ErNbC2 (R-3m) | DFT-PBEsol | density of states at the Fermi level: 1.759 states/eV per atom | mean Fermi velocity: 0.957 10⁵ m/s | spin polarisation near the Fermi level: -89.14 % | largest spin moment on one atom: 2.735 μB